DFT results

At the r2SCAN, for the best-conducting or the mean polarisation level, Ta6Zn7 in R-3m, no. 166 (remark: above a zero of ε1 at 1.49 eV that is too damped to count) shows an energy of the lowest plasmon for the best-conducting or the mean polarisation of 18.25 eV.

At the r2SCAN, for the best-conducting or the mean polarisation level, Ta5N6 in P6_3/mcm, no. 193 (remark: above a zero of ε1 at 0.76 eV that is too damped to count) shows an energy of the lowest plasmon for the best-conducting or the mean polarisation of 16.97 eV.

At the r2SCAN, for the best-conducting or the mean polarisation level, Na3SrNiBi5 in P2_1/m, no. 11 (remark: above a zero of ε1 at 3.77 eV that is too damped to count) shows an energy of the lowest plasmon for the best-conducting or the mean polarisation of 12.45 eV.

According to r2SCAN, for the best-conducting or the mean polarisation, CaPtSi in P213 (remark: above a zero of ε1 at 0.50 eV that is too damped to count) has an energy of the lowest plasmon for the best-conducting or the mean polarisation of 13.37 eV.